According to PBEsol, Nb4Au3 [P6/mmm] (on the lattice of Nb4Cu3) has a calculated bandgap of 0.0 eV.
According to evGW0@r2SCAN, Mg6O3SSe2 [P1] (6 GPa) has a calculated bandgap of 5.0 eV.
According to HSE06, Ba2NiSi3 [Pmm2] has a calculated bandgap of 0.0 eV.
According to r2SCAN, In2La3Zn [P4/mmm] has a calculated bandgap of 0.0 eV.